DFT results

a-Al2O3 with an OH site density of 7.2 sites/nm², reaction O-H* + AlMe3 → O-AlMe2* + CH4 (AlMe3 = trimethylaluminium) at a full inhibitor layer of aniline (bound by aniline + OH* → C6H6N* + H2O; 4.5 per nm²), 1.11 nm² supercell, gas pressure 10 Pa by transition-state theory on optB88-vdW//r²SCAN+rVV10 (remark: not checked against measurements; one patch of a glass that a learned potential made; the slab has a lower form; with estimated vibrations) -> Arrhenius activation energy of the reaction from the adsorbed state (250 °C) 1.11 eV, log10 of the rate constant of the reaction from the adsorbed state in s⁻¹ (250 °C) 2.4, log10 of the reverse rate constant in s⁻¹ (250 °C) -1.6, log10 of the reaction probability per collision (250 °C) -13.9
bare W(110), reaction Hf(NMe2)4 → C8H23HfN4* + H* (by C-H scission; Hf(NMe2)4 = tetrakis(dimethylamido)hafnium) at a full inhibitor layer of methanesulfonic acid (bound by MeSO3H → CH3SO3* + ½ H2; 6.1 per nm²), 1.48 nm² cell, gas at 10 Pa by transition-state theory on rev-vdW-DF2//r²SCAN+rVV10 (remark: not checked against measurements; an inhibitor lifts off the surface, over an unknown barrier; an unconfirmed saddle; includes a rearrangement of the surface; the inhibitors move aside, over an unknown barrier; with estimated vibrations) -> Arrhenius activation energy of the reaction from the adsorbed state (250 °C) 1.06 eV, log10 of the rate constant of the reaction from the adsorbed state in s⁻¹ (250 °C) -1.7, log10 of the reaction probability per collision (250 °C) -15.6
clean Ru(0001) surface, reaction HfCp(NMe2)3 → C11H22HfN3* + H* (by C-H scission; HfCp(NMe2)3 = (cyclopentadienyl)tris(dimethylamido)hafnium) at a full inhibitor layer of CF3COOH (bound by CF3COOH → C2O2F3* + ½ H2; 6.3 per nm²), 1.57 nm² supercell, gas pressure 10 Pa by transition-state theory on r²SCAN+rVV10 (remark: not checked against measurements; from a constrained structure, not a true saddle; the adsorbed precursor is ionized, so this holds only at about one per cell; the inhibitors move aside, over an unknown barrier; with estimated vibrations) -> Arrhenius activation energy of the reaction from the adsorbed state (250 °C) 4.67 eV, log10 of the prefactor of the reaction from the adsorbed state in s⁻¹ (250 °C) 8.4, log10 of the rate constant of the reaction from the adsorbed state in s⁻¹ (250 °C) -36.6
a-SiO2 with an OH site density of 4.1 sites/nm², reaction O-H* + HfCl4 → O-HfCl3* + HCl at a full inhibitor layer of acetic acid (bound by AcOH + OH* → C2H3O2* + H2O; 3.4 per nm²), less one molecule per cell,, 1.45 nm² supercell, gas pressure 10 Pa by transition-state theory on HSE06-D3(BJ)//r²SCAN+rVV10 (remark: not checked against measurements; one patch of a glass that a learned potential made; the slab has a lower form; with estimated vibrations) -> Arrhenius activation energy of the reaction from the adsorbed state (250 °C) 0.78 eV, log10 of the rate constant of the reaction from the adsorbed state in s⁻¹ (250 °C) 5.6, log10 of the reverse rate constant in s⁻¹ (250 °C) 10.0, log10 of the reaction probability per collision (250 °C) -0.4
a-HfO2 with an OH site density of 6.7 sites/nm², reaction O-H* + HfCl4 → O-HfCl3* + HCl at a full inhibitor layer of trimethoxy(phenyl)silane (bound by SiPh(OMe)3 + H* → SiC8H11O2* + CH4O; 2.5 per nm²), 1.19 nm² supercell, gas pressure 10 Pa by transition-state theory on r²SCAN+rVV10 (remark: not checked against measurements; an unconfirmed saddle; one patch of a glass that a learned potential made; other bonds change too; with estimated vibrations) -> Arrhenius activation energy of the reaction from the adsorbed state (250 °C) 1.37 eV, log10 of the prefactor of the reaction from the adsorbed state in s⁻¹ (250 °C) 13.1, log10 of the rate constant of the reaction from the adsorbed state in s⁻¹ (250 °C) -0.1, log10 of the reverse rate constant in s⁻¹ (250 °C) 8.5, log10 of the reaction probability per collision (250 °C) -9.6
bare TiN(100), reaction Ru(EtCp)2 → C14H17Ru* + H* (by C-H scission, on the surface's metal atoms; Ru(EtCp)2 = bis(ethylcyclopentadienyl)ruthenium) at a full inhibitor layer of 1,3-dimethylimidazol-2-ylidene (bound by IMe → C5H7N2* + ½ H2; 3.4 per nm²), less one molecule per cell,, 1.78 nm² cell, gas at 10 Pa by transition-state theory on r²SCAN+rVV10 (remark: not checked against measurements; a higher saddle may lie on the way; an unconfirmed saddle; with estimated vibrations) -> Arrhenius activation energy of the reaction from the adsorbed state (250 °C) 1.76 eV, log10 of the prefactor of the reaction from the adsorbed state in s⁻¹ (250 °C) 13.5, log10 of the rate constant of the reaction from the adsorbed state in s⁻¹ (250 °C) -3.4, log10 of the reaction probability per collision (250 °C) -13.4
a-Si3N4 slab terminated by NH2 (4.3 nm⁻²) and NH (4.3 nm⁻²), reaction N-H* + MoCl5 → N-MoCl4* + HCl at a full inhibitor layer of acetic acid (bound by AcOH + NH2* → C2H3O2* + NH3; 4.3 per nm²), less one molecule per cell,, 1.16 nm² supercell, gas pressure 10 Pa by transition-state theory on r²SCAN+rVV10 (remark: not checked against measurements; a higher saddle may lie on the way; from a constrained structure, not a true saddle; its edge-sharing tetrahedra may be unusually reactive; one patch of a glass that a learned potential made; the slab has a lower form; with estimated vibrations) -> Arrhenius activation energy of the reaction from the adsorbed state (400 °C) 0.44 eV, log10 of the prefactor of the reaction from the adsorbed state in s⁻¹ (400 °C) 13.2, log10 of the rate constant of the reaction from the adsorbed state in s⁻¹ (400 °C) 9.9, log10 of the reaction probability per collision (400 °C) -0.2
bare Cu(111), reaction [C5H7O2]* + Hf(NMe2)4 → NMe2* + [C5H7O2]Hf(NMe2)3* (Hf(NMe2)4 = tetrakis(dimethylamido)hafnium) at a full inhibitor layer of acetylacetone (enol) (bound by Hacac → C5H7O2* + ½ H2; 2.7 per nm²), 1.48 nm² cell, gas at 10 Pa by transition-state theory on optB88-vdW//r²SCAN+rVV10 (remark: not checked against measurements; an unconfirmed saddle; includes a rearrangement of the surface; with estimated vibrations) -> Arrhenius activation energy of the reaction from the adsorbed state (250 °C) 0.85 eV, log10 of the rate constant of the reaction from the adsorbed state in s⁻¹ (250 °C) 4.9, log10 of the forward rate per site in s⁻¹, ignoring the reverse reaction (250 °C) 1.0
a-TiO2 with an OH site density of 4.1 sites/nm², reaction O-[C3H9Si]* + Hf(NMe2)4 → O-Hf(NMe2)3* + [C3H9Si]NMe2 (Hf(NMe2)4 = tetrakis(dimethylamido)hafnium) at a full inhibitor layer of (dimethylamino)trimethylsilane (bound by SiMe3(NMe2) + H* → SiC3H9* + C2H7N; 3.4 per nm²), 1.46 nm² supercell, gas pressure 10 Pa by transition-state theory on r²SCAN+rVV10 (remark: not checked against measurements; from a constrained structure, not a true saddle; one patch of a glass that a learned potential made; with estimated vibrations) -> Arrhenius activation energy of the reaction from the adsorbed state (250 °C) 1.31 eV, log10 of the prefactor of the reaction from the adsorbed state in s⁻¹ (250 °C) 9.2, log10 of the rate constant of the reaction from the adsorbed state in s⁻¹ (250 °C) -3.4, log10 of the reverse rate constant in s⁻¹ (250 °C) 2.7, log10 of the reaction probability per collision (250 °C) -17.4
hydroxylated monoclinic ZrO2(-111), with 4.5 bridging OH per nm², reaction O-H* + SiMe3(NMe2) → O-SiMe3* + HNMe2 (SiMe3(NMe2) = (dimethylamino)trimethylsilane), 1.33 nm² cell, gas at 10 Pa by transition-state theory on ωB97M-V//r²SCAN+rVV10 (remark: r2SCAN+rVV10 missed its lab check on sticking probabilities; includes a rearrangement of the surface) -> Arrhenius activation energy of the reaction from the adsorbed state (250 °C) 0.91 eV, log10 of the rate constant of the reaction from the adsorbed state in s⁻¹ (250 °C) 3.4